With PBEsol, we obtain for trigonal Al2Ir3Mn in P-3m1 (P = 5 GPa) a mean atomic volume of 13.2 A^3/atom. Calculations on cubic Os3Si in Fm-3m with TM yield a mean atomic volume of 13.7 A^3/atom. Calculations on trigonal ordered CuGa0.5Al0.5O2 in P-3m1 with PBEsol yield a mean atomic volume of 10.4 A^3/atom. With PBEsol, we obtain for tetragonal Zn3Mn2Zr in P4/mmm ((001)-plane biaxial strain: -3%) a mean atomic volume of 14.5 A^3/atom.